Calculated properties

Formula  Space group  Functional  Stiffness matrix element C11 [GPa]  Stiffness matrix element C12 [GPa]  Stiffness matrix element C44 [GPa]
SrYRh4 intermetallic  F-43m  r²SCAN  198  115  61.3